CuIrTi4 (P4/mmm, tetragonal), (110) facet, t_film = 8.5 Å by r²SCAN -> mean distance to the nearest neighbour 2.571 Å, distance between the film's outermost nuclei 6.518 Å, shortest distance between two atoms 2.553 Å